With r²SCAN, we obtain for AuCd3Mg2Sc2 (space group #115) a worst-axis ρ0λ of 20.6 ×10⁻¹⁶ Ω m². Calculations on Na4VO4 (space group P-1) with r²SCAN+U yield a largest sphere-integrated spin magnetic moment of 0.71 Bohr magnetons. Calculations on Ag2BaGeS2Se2 (space group #5) with r²SCAN+rVV10 yield an electron DOS effective mass of 0.50 m_0, an electron effective density of states (Nc) at 300 K of 8.8e+18 per cm³, an energy separation to the next conduction band of 1.53 eV, a hole effective mass of 0.43 m_0, a mh* (DOS) of 0.44 m_0 and an effective DOS Nv (T = 300 K) of 7.3e+18 per cm³. With r²SCAN, we obtain for LaPtSi2 (space group Cmcm) a shortest Pt–Si distance of 2.44 Å and a shortest La–Si distance of 3.23 Å. Calculations on CeF5Tl (space group #71) with r²SCAN shifted to the HSE06 gap yield a long-wavelength index of refraction of 1.57, an optical dielectric constant of 2.46, a refractive index n (λ = 589 nm) of 1.60, a zero-frequency electronic birefringence Δn(0) of 0.129, a refractive-index anisotropy at 589 nm of 0.157 and an Abbe's number of 19. With r²SCAN, we obtain for Al2NiPt2ZnZr3 (space group #38) (remark: metallic, and in good metals electrons carry most of the heat) a K/G of 3.08, a longitudinal sound velocity vL of 4.99 km/s, a S-wave velocity VS of 2.37 km/s, a Debye-averaged speed of sound of 2.67 km/s, a Debye temperature (ΘD) of 309 K and a minimum lattice thermal conductivity κ_min of 0.82 W m-1 K-1. With r²SCAN, we obtain for CuMgNaSe2 (space group #13) a volume per atom of 24 Å³/atom. Calculations on IrScZr2 (space group #71) with r²SCAN yield a real dielectric function ε1(633 nm) of 0.56 and an imaginary permittivity ε″ at 633 nm of 25.